{"compound": "Cr(NH3)3Br3", "space_group": "P-1", "method": "r2SCAN+U+rVV10", "average Cr Bader charge [e]": 1.65, "average N Bader charge [e]": -1.20, "average H Bader charge [e]": 0.43, "average Br Bader charge [e]": -0.64}
{"compound": "Sc2CrSi2", "space_group": "C2/m", "method": "DFT-r2SCAN", "average Sc Bader charge [e]": 1.49, "average Cr Bader charge [e]": 0.19, "average Si Bader charge [e]": -1.59}
{"compound": "Ba2Si", "space_group": "P-62m", "method": "DFT-r2SCAN", "average Ba Bader charge [e]": 1.07, "average Si Bader charge [e]": -2.14}
{"compound": "La2Pd3InGe4", "space_group": "P-4m2", "method": "DFT-r2SCAN", "average La Bader charge [e]": 1.58, "average Pd Bader charge [e]": -0.79, "average In Bader charge [e]": 0.30, "average Ge Bader charge [e]": -0.27}
{"compound": "FrNp2O6", "space_group": "P-1", "method": "r2SCAN+U", "average Fr Bader charge [e]": 0.93, "average Np Bader charge [e]": 2.80, "average O Bader charge [e]": -1.09}
{"compound": "LaYMn4Ge4", "space_group": "P4/mmm", "method": "DFT-r2SCAN", "average La Bader charge [e]": 1.49, "average Y Bader charge [e]": 1.71, "average Mn Bader charge [e]": 0.41, "average Ge Bader charge [e]": -1.21}
{"compound": "Tl2PtRh2Se6", "space_group": "C2/m", "method": "r2SCAN+rVV10", "average Tl Bader charge [e]": 0.59, "average Pt Bader charge [e]": 0.18, "average Rh Bader charge [e]": 0.35, "average Se Bader charge [e]": -0.34}
{"compound": "V3W2Si3", "space_group": "Ibam", "method": "DFT-r2SCAN", "average V Bader charge [e]": 0.86, "average W Bader charge [e]": 0.08, "average Si Bader charge [e]": -0.91}
{"compound": "AlSiAsSe", "space_group": "P3m1", "method": "r2SCAN+rVV10", "average Al Bader charge [e]": 2.10, "average Si Bader charge [e]": 0.24, "average As Bader charge [e]": -0.84, "average Se Bader charge [e]": -1.50}
{"compound": "Th2NiB10", "space_group": "Pbam", "method": "DFT-r2SCAN", "average Th Bader charge [e]": 2.05, "average Ni Bader charge [e]": -0.07, "average B Bader charge [e]": -0.40}
{"compound": "Na4Li5(BO3)3", "space_group": "C2/c", "method": "DFT-r2SCAN", "average Na Bader charge [e]": 0.88, "average Li Bader charge [e]": 0.89, "average B Bader charge [e]": 2.39, "average O Bader charge [e]": -1.68}
{"compound": "C24H16F4N2O4", "space_group": "P-1", "method": "r2SCAN+rVV10", "average C Bader charge [e]": 0.33, "average H Bader charge [e]": 0.16, "average O Bader charge [e]": -1.24, "average N Bader charge [e]": -1.34, "average F Bader charge [e]": -0.68}
{"compound": "Y8Pt3AsTe4", "space_group": "R-3m", "method": "r2SCAN+rVV10", "average Y Bader charge [e]": 1.76, "average Pt Bader charge [e]": -2.21, "average As Bader charge [e]": -1.91, "average Te Bader charge [e]": -1.39}
{"compound": "NbSBr3", "space_group": "C2/c", "method": "r2SCAN+rVV10", "average Nb Bader charge [e]": 1.80, "average S Bader charge [e]": -0.30, "average Br Bader charge [e]": -0.50}
{"compound": "Zn2FeTaO6", "space_group": "P21/m", "method": "r2SCAN+U", "average Zn Bader charge [e]": 1.36, "average Fe Bader charge [e]": 1.97, "average Ta Bader charge [e]": 3.01, "average O Bader charge [e]": -1.28}
{"compound": "Pd2PtAg5", "space_group": "Immm", "method": "DFT-r2SCAN", "average Pd Bader charge [e]": -0.13, "average Pt Bader charge [e]": -0.32, "average Ag Bader charge [e]": 0.12}